DFT results

compound, case, functional, remark, result
"NiSi(010) (clean surface, Pnma indexing, b = shortest axis)", "surface Si atom (bonded to 4 Ni and Si, and to C of the adsorbate; 0.2 Å above the adsorbate-free surface's top heavy atom) beside reacted ZnMe2 (split into CH3Zn (on Ni and Si) and CH3 (on Si)), coverage 0.89 per nm²", r²SCAN+rVV10, "the thin slab distorts; the surface is metastable, as it has a lower form; other products may be lower", minimum bond distance r_min(Si–Ni) 2.31 Å; largest bonded Si–Ni distance 2.47 Å; interatomic distance between bonded Si atoms 2.48 Å; d(Si–C_ads) 1.89 Å
hydroxylated α-cristobalite SiO2(101) with 4.9 single silanols per nm², "reaction O-Hf(C5H5)(NMe2)2* + OH → O-Hf(C5H5)(NMe2)(NMeCH2)* + H2O (hydrogen abstraction by a radical; following O-H* + HfCp(NMe2)3 → O-Hf(C5H5)(NMe2)2* + HNMe2; the grafted Hf is bonded to one O of the surface), 1.63 nm² cell", r²SCAN+rVV10, not checked against measurements, "E(separated products) − E(separated reactants) -1.24 eV; ΔE_rxn from the separated reactants to the separated products, at the most favourable site found -1.30 eV"